With r²SCAN, we obtain for gallium at the beryllium position (Ga_Be) (site 1 of 2) in Be2 Mg1 Te3 (Cc) (1 out of 12) a lattice constant a of 7.272 Å, a lattice constant b of 12.72 Å, a lattice constant c of 7.319 Å, a mean distance from the doped site to its 4 nearest neighbours of 2.769 Å and a change in volume per atom of 2.301 %. With r²SCAN, we obtain for ordered InAs0.75Sb0.25 (I-42m) a lattice constant a of 6.235 Å and a lattice constant c of 12.40 Å. With r²SCAN, we obtain for iodine at the chlorine position (I_Cl) (next to 6 Cs) in Ag2 Br2 Cl3 Cs3 (Fmmm) (1 out of 9) a lattice constant a of 7.402 Å, a lattice constant b of 7.433 Å, a lattice constant c of 27.52 Å, a mean distance from the doped site to its 6 nearest neighbours of 3.843 Å and a change in volume per atom of 1.666 %. With r²SCAN, we obtain for Ir1 Rh1 Si1 Zn1 (F-43m) a lattice constant a of 5.917 Å, a density of 12.46 g/cm³, a mean distance to the nearest neighbour of 2.562 Å and a shortest distance between two atoms of 2.562 Å. With r²SCAN, we obtain for Al5 As4 In1 P2 (P1) a lattice constant a of 4.009 Å, a lattice constant b of 6.586 Å and a lattice constant c of 10.60 Å. Calculations on strontium at the calcium position (Sr_Ca) in Ca2 Ru1 Zn3 (R-3m) (1 out of 8) with r²SCAN yield a lattice constant a of 5.476 Å, a lattice constant c of 13.07 Å, a mean distance from the doped site to its 16 nearest neighbours of 3.252 Å and a change in volume per atom of 1.381 %. With r²SCAN, we obtain for germanium at the tin position (Ge_Sn) in Mo1 Sn2 (I4/mcm) (1 out of 16) a lattice constant a of 6.753 Å, a lattice constant c of 5.401 Å, a mean distance from the doped site to its 15 nearest neighbours of 3.254 Å and a change in volume per atom of -1.186 %. Calculations on Sn substituting for Sc (site 2 of 4) in Sr3Sc4O9 (R3) (1 in 8) with r²SCAN yield a lattice constant a of 5.706 Å, a lattice constant c of 23.76 Å, a mean distance from the doped site to its 6 nearest neighbours of 2.293 Å and a change in volume per atom of 1.895 %.